We ran r2SCAN+rVV10 on the band of the O-H stretch of OH bonded to Ga and In (one mode per cell) at the reacting site before the step O-H* + Si(OEt)4 → O-Si(OEt)3* + EtOH on a-InGaZnO₄ terminated by OH at an areal density of 6.9 nm⁻² (1.2 nm² surface cell) (remark: not checked against measurements; one small patch, and a learned potential made the glass) and found that its infrared intensity (per cell, field normal to the surface) is 13 km/mol.

We ran r2SCAN+rVV10 on the reaction O-AlMe2* + H2O2 → O-AlMe(OOH)* + CH4 (co-reactant's ligand exchange; following O-H* + AlMe3 → O-AlMe2* + CH4; the grafted Al is bonded to one O and one OH of the surface) on α-cristobalite SiO₂(101) surface with 4.9 single silanol groups/nm² (cell area 1.63 nm²) and found that its highest occupied level of the slab (after the step, with any gaseous product gone, relative to vacuum) is -7.41 eV, its lowest unoccupied level of the slab (after the step, with any gaseous product gone, relative to vacuum) is -2.73 eV and its change in the cell's outward dipole (after the step, with any gaseous product gone, from the surface before the step) is -0.01 e Å.

We ran ωB97M-V/SMD//B3LYP-D4 with no outer waters on the aqueous conversion of [Sn(SO4)2]²⁻ (distorted pyramidal, with the ion at the apex, singlet, ligand bound by 4 sulfuryl O) to [Sn(SO4)2(H2O)]²⁻ (seesaw, singlet, ligand bound by 3 sulfuryl O) (balanced by liquid water; ligand, in any protonation state: sulfate) (remark: not checked against measurements) and found that its standard Gibbs energy change at 25 °C is 2.6 kJ/mol.

When a Zn atom (neighbours O at 1.96, 2.04 and 2.35 Å; H at 1.60 Å; nearest metal Ga at 2.64 Å; 1.6 Å from the defect) at an O vacancy with one H 2.2 Å away (charge -1; as H on metal; the missing O was bonded to 1 Ga and 3 Zn; the metals nearest to the vacant site are Ga at 1.5 Å, Zn at 1.7 Å, Zn at 1.8 Å, Zn at 2.0 Å and Ga at 3.3 Å) in amorphous Ga-Zn-O with Ga:Zn = 1:1 is calculated with r2SCAN ΔSCF (remark: not checked against measurements; a learned potential made the glass; metals trap two of the electrons; without the cell's charged background, about 0.2 eV higher per unit of positive charge), the core-level Zn 2p binding-energy shift (relative to its element's mean in the defect-free film) is 0.55 eV.

When one H sitting in an O vacancy of amorphous In-Y oxide having In:Y = 5:1 (mean over sites, Fermi level at the conduction band minimum, against ½O₂ and ½H₂) is calculated with HSE06 (relaxed in HSE06) (remark: a learned potential made the glass; not checked against measurements), the formation energy (charge +1) is 3.24 eV.

We ran r2SCAN ΔSCF on r2SCAN+rVV10 geometries on a C atom (bonded to 3 H and C; one of 2 alike) of intact adsorbed SiH3(NEt2) on Ru(0001) fully covered with fcc-site H (coverage 0.99 × 10¹⁴ cm⁻²) (remark: its lab check passed, but had no case like this; the hole is probably overscreened in this small cell) and found that its core-level C 1s binding energy (from the Fermi level, calibrated to one measured line) is 284.82 eV.

When the etch step F2(g) → 2 F (near the surface, with no covalent bond to it), with none of the surface's bonds parted, where those two aren't free atoms, but lie 2.0 Å apart as the molecule's anion (the first reaction of F2 near the C-C back bond of (*C)2(*CH)CH) on diamond(100)-(2×1) with H on both atoms of every dimer, one each (1.01 nm² supercell) is calculated with HSE06-D3(BJ)//r2SCAN+rVV10 (remark: not checked against measurements; its electronic state is in doubt; the gas has taken charge in one state, which semilocal DFT tends to put too low), the reaction energy (from the separated reactants to the product) is 0.11 eV.

When interstitial lithium paired with sulfur at the oxygen position in baddeleyite-type hafnium oxide (charge +1, on the O site with 3 Hf at 2.04 to 2.14 Å, atom: Li with 4 O at 1.82 to 2.14 Å, 3 Hf at 2.49 to 2.83 Å and 1 S at 2.68 Å, part of the defect) is calculated with HSE06 ΔSCF on r2SCAN geometries (remark: such values missed their lab check, which had only other elements), the core-level Li 1s binding-energy shift (relative to Li on Hf's site at charge -3) is 1.24 eV.

When the recoil ejection of Cl from the surface of rearranged form of bare β-Ga2O3(010), then modified (O replaced by 2 Cl: 0.7 per nm²) (outermost surface Cl, 2-fold coordinated to Ga, one run after a 5.854 eV kick straight out along the normal, lateral cell area 1.37 nm², 0 K) is calculated with r2SCAN molecular dynamics, the gain in potential energy (at 9.45 fs) is 0.71 eV, the gain in potential energy (at 20.18 fs) is 1.79 eV, the gain in potential energy (at 32.43 fs) is 2.69 eV, the gain in potential energy (at 44.01 fs) is 3.23 eV, the gain in potential energy (at 59.67 fs) is 3.66 eV and the gain in potential energy (at 77.21 fs) is 3.97 eV.

We ran LAK ΔSCF on r2SCAN geometries on an O atom (neighbours Ga at 1.81 Å (which has 4 O), In at 2.14 Å (5 O), In at 2.17 Å (4 O); 3.38 Å from the defect) at an O vacancy (charge 0; the missing O was bonded to 3 In; nearest metals In at 1.8 Å, In at 2.0 Å, In at 2.5 Å, Zn at 3.4 Å and Ga at 3.5 Å) in In-Ga-Zn oxide (amorphous, 2:3:1 metal atomic ratio) (remark: not checked against measurements; a learned potential made the glass) and found that its core-level O 1s binding-energy shift (relative to its element's mean in the defect-free film) is -0.79 eV.

When the 8-formula-unit BaZrO₃ perovskite supercell with 1 Ga substituted for Zr and 1 F for O (lowest-energy configuration found, zero stress, space group P4, pseudocubic axes with a ≤ b ≤ c) is calculated with r2SCAN+rVV10 (remark: not checked against measurements), the lattice constant a is 4.159 Å, the lattice constant b is 4.159 Å, the lattice constant c is 4.198 Å, the volume per formula unit is 72.64 Å³ and the mean bond angle at the anions that join octahedra is 176.4 degrees.

When atomic B on a single SnS₂ sheet (1T polytype, isolated adatom) is calculated with r2SCAN+rVV10 (remark: may depend on the cell and k-mesh), the distance to the nearest S atom (at the easiest hop's saddle) is 1.76 Å, the height above the clean surface's outermost atom (at the easiest hop's saddle) is 0.24 Å, the Bader charge (at the easiest hop's saddle) is 1.51 e and the magnitude of its Hirshfeld spin moment (at the easiest hop's saddle) is 0.00 μB.